Calculations on an Ag substitutional on Al in monoclinic ScAl7N8 (space group Cm) (atomically ordered alloy, substitution at the 2a Wyckoff site, 4 neighbouring N atoms, average site–N distance 1.91 Å) with HSE yield a shortest Ag–N bond length, q = 0 of 2.13 Å, a magnitude of the Ag displacement from its lattice site for defect charge 0 of 0.13 Å, a shortest Ag–N bond length, q = -1 of 2.14 Å, a magnitude of the Ag displacement from its lattice site for defect charge -1 of 0.10 Å, a shortest Ag–N bond length, q = -2 of 2.24 Å and a magnitude of the Ag displacement from its lattice site for defect charge -2 of 0.15 Å.

With HSE, we obtain for Pd in an interstitial position in cubic Mg3CdTe4 (space group P-43m) (ordered alloy) (remark: a lower state may be missing; this method missed its lab check on levels) a PL band width W(300 K) for electron capture by the +1 state of 0.29 eV.

Calculations on the gas-phase dissociation ScH(tBu)2 → ScH(tBu) + tBu with PBE0-D3(BJ)//ωB97X-D3(BJ) (remark: not checked against measurements) yield a bond strength (BDE, 0 K) of 2.48 eV.

Calculations on a Tc substitutional on Ti in rutile TiO2 (charge -1, spin 1, about D2h symmetry, nucleus: Ti with 6 O at 1.92 to 1.98 Å, 3.6 Å from the atom with the most spin, mean of 4 alike) with r²SCAN on HSE06 geometries (remark: hardly checked against measurements for such a metal; much of the isotropic part may be the PAW potential's error; the orbital term is left out, and may be large; in a test radical the isotropic part was over 25% off the all-electron value) yield an A_iso(⁴⁷Ti) of 0.08 MHz.

Calculations on SiH3SiH2SiH2 adsorbed on Si-terminated NbSi2(10-12) precovered with 9.1 Cl per nm² (periodic surface cell of 1.53 square nanometres) with optB88-vdW//rev-vdW-DF2 (remark: the same calculation in rev-vdW-DF2 missed its lab check on clean surfaces; the surface itself rearranges; the layer rearranges into a higher form than its reference, and a lower one may exist; the layer has a lower arrangement that the search missed; the search may have missed a lower arrangement of the layer; may include a further rebuilding of the surface) yield a formation energy ΔE_f with respect to gaseous SiH4 and H2 of -0.92 eV.

Calculations on a F–La defect pair (F_O–La_Hf) in zircon-type HfSiO4 (charge -1, spin 1/2, about Cs symmetry, nucleus: Hf with 7 O at 2.07 to 2.22 Å and 1 F at 2.37 Å, 3.31 Å from the atom with the most spin) with r²SCAN on HSE06 geometries (remark: this charge is never the stable one; the isotropic part lacks core polarization) yield an isotropic hyperfine coupling constant of ¹⁷⁷Hf of 11.4 MHz and a ¹⁷⁷Hf anisotropic hyperfine parameter b (A∥ = a + 2b) of 1.08 MHz.

With HSE, we obtain for H-decorated O vacancy near the interface of amorphous La2O3 on amorphous SiO2 (3.1 Å into the a-La2O3 from interface 1) (remark: one site in one model; a lower electronic state wasn't relaxed; not checked against measurements) an E_b (positive if bound) vs. interstitial H 5.5 Å into amorphous La2O3, E_F at the conduction band minimum of amorphous La2O3 of -0.29 eV.

With r²SCAN, we obtain for Sb at the [001] Σ13 (320) symmetric tilt grain boundary in fcc Cu (one solute per 0.69 nm² of boundary area) (remark: not checked against measurements) a free-surface segregation energy, ΔE_seg^FS, relative to substitutional solute in bulk Cu, for the lowest-energy site on either fracture surface (negative = segregation favored) of -2.34 eV.

Calculations on an O atom (bonded to 3 Ga; 3.35 Å from the defect) at interstitial H (charge -1; as H on metal; nearest metals Ga at 1.6 Å, Ga at 1.8 Å, Zn at 2.8 Å, Ga at 3.1 Å and In at 3.2 Å) in In-Ga-Zn oxide (amorphous, 1:4:1 metal atomic ratio) with HSE06 on r²SCAN geometries (remark: such values missed their lab check; a learned potential made the glass; usually not the lowest form at this charge) yield a C_Q (e²qQ/h) of ¹⁷O of 4.91 MHz.

Calculations on a surface Al atom (bonded to 8 Al, and to O of the adsorbate; 0.1 Å above the adsorbate-free surface's top heavy atom; one of 2 alike) beside the adsorbed product of the step H2O → OH* + H* (H2O dissociates at a bond to H) on clean Al(111) (coverage = 0.91/nm2) with RPBE ΔSCF on r²SCAN+rVV10 geometries (remark: its lab check passed, but had no case like this; the product may have lower forms) yield an Al 2p3/2 BE (vs. E_F, one-point calibration to experiment) of 73.20 eV and an Al 2p3/2 relative binding energy (substrate line set to zero) of 0.55 eV.

Calculations on an O atom (neighbours Zn at 1.91 Å (which has 4 O), Zn at 1.96 Å (3 O), Zn at 2.03 Å (4 O), In at 2.16 Å (5 O); 2.51 Å from the defect) at an O vacancy (charge 0; the missing O was bonded to 1 In and 3 Zn; nearest metals Zn at 1.7 Å, Zn at 1.7 Å, Zn at 1.7 Å, In at 2.5 Å and In at 3.4 Å) in non-crystalline In-Zn oxide of metal composition In:Zn = 1:5 with HSE06 on r²SCAN geometries (remark: such values missed their lab check; a learned potential made the glass) yield a C_Q (e²qQ/h) of ¹⁷O of 2.06 MHz and an electric field gradient asymmetry parameter of 0.85.

With DD-RSH-CAM, we obtain for Mn in an interstitial position in cubic Y2O3 (remark: a lower state may be missing; less sure for a partly filled d or f shell; a charge may not be stable; the host's gap may be too wide; this method missed its lab check) a charge-state transition level (0/−) referenced to the VBM of 6.66 eV and a charge-state transition level (0/−) under the CBM of 0.42 eV.

Calculations on the reaction AlH* → Al* + H* on Al/Cu-terminated θ-CuAl2(101) with RPBE//rev-vdW-DF2 yield an activation barrier relative to the adsorbed reactant of 0.38 eV.

With r²SCAN, we obtain for diffusion of the pair of substitutional Ge and a vacancy on Al sites along the Σ5 (310)[001] symmetric tilt grain boundary in L12 Al3Sc (remark: not checked against measurements) a migration energy along [001] of 1.65 eV, a migration energy along [1-30] of 2.42 eV, a lowest activation energy for migration along the boundary minus that in the bulk of 0.43 eV and a migration barrier in the easiest direction minus the bulk's, plus the segregation energy of -1.22 eV.

Calculations on a bilayer of H-MoSTe (Te-Mo-S from the bottom) on MoSe2 with its upper layer shifted 5/12 of the cell's long diagonal from AbA AbA stacking (sites lettered from the bottom, anions in capitals, strained to a common lattice, AbA BcB is at 1/3) with r²SCAN+rVV10 (remark: not checked against measurements) yield an E − E(AbA BcB) of 6.54 meV per unit cell, a van der Waals gap (distance between facing atomic planes) of 3.551 Å and a Δφ (electrostatic potential in vacuum, above minus below) of -1422.6 mV.

With DD-PBE0 on HSE06 geometries, we obtain for Na on Mg's site next to Ti on Mg's site in MgO (space group Fm-3m) (charge -1, spin 1, about C2v symmetry, nucleus: O with 4 Mg at 2.01 to 2.10 Å, 1 Ti at 2.13 Å and 1 Na at 2.23 Å, 2.13 Å from the atom with the most spin, mean of 2 alike) an isotropic ¹⁷O hyperfine constant A_iso of 1.49 MHz, an A_dip(¹⁷O) (A∥ = A_iso + 2A_dip) of -2.02 MHz, a ¹⁷O quadrupole coupling constant of 0.79 MHz and a local spin population from Voronoi analysis of 0.032 electrons.

Calculations on the removal of one surface atom as Ir(g) on Ir(100) + 20.4 O/nm² (adsorbed on the bare surface) (in-plane supercell area: 1.18 nm2) with r²SCAN+rVV10 (remark: not checked against measurements; a rebuilt layer, which a real surface needn't reach; an upper bound; r2SCAN+rVV10's magnetism here may be an artefact; this coverage is unstable against its neighbours, or a lower structure was missed) yield a lowest removal energy found among the sites, with any ligands supplied by the surface of 7.80 eV.

Calculations on a Be–Ca defect pair (Be_Al–Ca_Al) in wurtzite AlN (charge -1, spin 1/2, about C1 symmetry, nucleus: Al with 4 N at 1.85 to 1.92 Å, 1.92 Å from the atom with the most spin) with DD-PBE0 on HSE06 geometries (remark: the isotropic part lacks core polarization) yield an isotropic component of the aluminum-27 hyperfine interaction of -22.5 MHz and a b(²⁷Al) = (A_∥ − A_iso)/2 of 0.84 MHz.

With r²SCAN+rVV10, we obtain for the reaction Sb (adatom) + Si (top layer) → Sb (top layer) + Si (adatom) (an adatom's exchange into the top layer) on clean Si(001)-2×1 with −1.5% in-plane biaxial strain (2.29 nm² simulation cell) a change in zero-point energy on reaction of 0.01 eV.

With TASK on r²SCAN+rVV10 geometries, we obtain for a shorted capacitor of polar (Pca21) Hf0.5Zr0.5O2 (001) on Ti-ended TiN(111) and under Nb-ended NbN(111) (8 cation planes thick, ordered alloy, rock-salt TiN and rock-salt NbN strained to fit the film, abrupt single-domain model, polarization counted from cubic fluorite, polarized away from the top interface) (remark: not checked against measurements; an electrode reconstructed; the film became distorted at an interface) an out-of-plane electric field E_z inside the film (negative if antiparallel to P) of -4.1 MV/cm.

With r²SCAN, we obtain for beryllium on the silicon site at the undissociated screw dislocation in cubic Si (space group Fd-3m) (Burgers vector 1/2⟨110⟩, line along ⟨110⟩, core structure: glide set, reconstructed with a double period, one defect per 15.4 Å of line) (remark: this method missed its lab check) an E_b to the dislocation (E_b > 0 attractive), E_F − E_VBM = 0.21 eV of 0.66 eV and an E_b to the dislocation (E_b > 0 attractive), E_F − E_VBM = 0.57 eV of 0.31 eV.

With r²SCAN, we obtain for Ni hopping between interstitial positions in tetragonal Nb4N3 (space group I4/mmm) a Bader charge on Ni at the saddle point of -0.58 e, a μ(Ni) at the transition state of 0 Bohr magnetons, a relaxation volume at the saddle point of 14.6 Å3, a minimum Ni-N distance at the transition state of 2.13 Å and a minimum Ni-Nb distance at the transition state of 2.17 Å.

With harmonic transition-state theory on rev-vdW-DF2, we obtain for CHNHC* → CHNC* + H* on Co/Si-terminated CoSi2(110) (remark: this method missed its lab check on barriers) a 200 °C forward rate constant, log10(k/s⁻¹) of 8.1, a 300 °C forward rate constant, log10(k/s⁻¹) of 9.0, a 400 °C forward rate constant, log10(k/s⁻¹) of 9.7 and a common logarithm of the rate constant of the back reaction in s⁻¹ per site, at 300 °C and unit coverages of 9.7.

With rev-vdW-DF2, we obtain for HCOOH adsorbed on Mo(110) precovered with 5.3 I per nm² (1.12 nm² cell) a closest O(ads)–Mo(surf) contact of 2.10 Å, a closest C(ads)–Mo(surf) contact of 2.44 Å, a longest intra-adsorbate O-C bond length of 1.47 Å, an internal C-H bond length of the adsorbate of 1.10 Å and an internal O-H bond length of the adsorbate of 0.99 Å.

With r²SCAN+rVV10, we obtain for a surface Si atom (bonded to Si and 2 Ge, and to Cl of the adsorbate; 0.6 Å below the adsorbate-free surface's top heavy atom) beside intact adsorbed AlCl3 on Si0.5Ge0.5(100)-p(2×2) (clean, asymmetric-dimer model) (coverage = 0.82/nm2) (remark: one random arrangement of the alloy) a Si-Si bond distance of 2.35 Å, a smallest bond length d(Si–Ge) of 2.42 Å, a maximum bond distance r_max(Si–Ge) of 2.52 Å and a surface–adsorbate Si–Cl bond length of 2.27 Å.

Calculations on a Ga atom (bonded to 4 O at 1.80 to 1.87 Å) in non-crystalline In-Ga oxide of metal composition In:Ga = 1:5 (quenched, defect-free, sample ID 5) with HSE06 on r²SCAN geometries (remark: such values missed their lab check; a learned potential made the glass) yield a C_Q (e²qQ/h) of ⁷¹Ga of -13.1 MHz.

With r²SCAN+rVV10, we obtain for polar o-ZrO2 with 6.25% of the cations replaced by Er and 1.56% of the O sites left vacant as compensation (film orientation (001), biaxial strain +2%, one Zr30Er2O63 SQS, switching path: uniform, via tetragonal) (remark: the tetragonal structure is no minimum here, so the path may pass by others) a mean anion shift relative to the cation sublattice of 0.490 Å and an effective charge per anion over the polarisation reversal path of -1.88 e.

With PBEsol ΔSCF on r²SCAN+rVV10 geometries, we obtain for a surface Zn atom (bonded to 4 O, and to O of the adsorbate; 1.2 Å below the adsorbate-free surface's top heavy atom; one of 2 alike) beside intact adsorbed hexafluoroacetylacetone (enol) on hydroxyl-covered wurtzite-type ZnO(0001) bearing 5.6 bridge-bonded OH groups per square nanometer (coverage = 0.92/nm2) (remark: its lab check passed, but had no case like this; the slab has an unscreened polarization field; the slab's own field lowers the top's lines by roughly 0.2 eV against the substrate's; a bond of the surface opens) a Zn 2p3/2 relative binding energy (substrate line set to zero) of 0.12 eV.

Calculations on gaseous Fe(CO)4(CNMe) (name: tetracarbonyl(methyl isocyanide)iron) with binary-encounter-Bethe (BEB) theory on G0W0 levels//ωB97X-D3(BJ) (remark: not checked against measurements) yield a maximum total EI cross section of 22.8 Å² and an electron impact energy at maximum σ_ion of 92 eV.

Calculations on a single Bi adatom on bare GaN(10-10) with transition-state theory on HSE06//r²SCAN+rVV10 with r²SCAN+rVV10's prefactor (remark: the same calculation in r2SCAN+rVV10 missed its lab check on barriers; assumes that the spin changes freely along the path) yield a surface-diffusion hop rate per path, lowest-barrier direction, 25 °C of 0.0034 s⁻¹, a surface-diffusion hop rate per path, lowest-barrier direction, 100 °C of 3.1 s⁻¹, a surface-diffusion hop rate per path, lowest-barrier direction, 250 °C of 7300 s⁻¹ and a surface-diffusion hop rate per path, lowest-barrier direction, 400 °C of 540000 s⁻¹.

With HSE06 on r²SCAN geometries, we obtain for an O atom (neighbours Zn at 2.15 Å (which has 4 O), In at 2.15 Å (6 O), In at 2.17 Å (5 O), In at 2.31 Å (3 O), Zn at 2.39 Å (5 O); 4.4 Å from the defect) at an O vacancy holding one H (charge 0; as H on metal; the missing O was bonded to 1 In, 1 Ga and 1 Zn; nearest metals Ga at 2.0 Å, In at 2.1 Å, Zn at 2.5 Å, Zn at 3.3 Å and Zn at 3.7 Å) in amorphous In-Ga-Zn oxide (In:Ga:Zn = 5:1:6) (remark: a learned potential made the glass; it may ionize in a larger cell; this form is never the stable one in HSE06) a N_s↑ − N_s↓ in the atom's PAW sphere of 0.006 electrons and a p spin population ρ_p inside the atom's PAW sphere of 0.058 electrons.

With LAK on r²SCAN geometries, we obtain for an O atom (bonded to 1 In and 2 Ga; 2.95 Å from the defect) at an O vacancy (charge +2; the missing O was bonded to 2 Ga and 1 Zn; nearest metals Ga at 2.5 Å, Zn at 2.7 Å, Ga at 2.7 Å, Ga at 2.9 Å and Ga at 3.1 Å) in In-Ga-Zn oxide (amorphous, 1:2:1 metal atomic ratio) (remark: such values missed their lab check; a learned potential made the glass) a C_Q (e²qQ/h) of ¹⁷O of 4.17 MHz.